Computed values

At the PET-MAD corrected by r2SCAN level, orthorhombic nickel germanide (temperature: 1100) shows a difference between the largest and the smallest expansion along the cell's axes, from 300 K to 1100 K, in dynamics under a potential corrected by DFT of 16.3 10⁻⁶/K.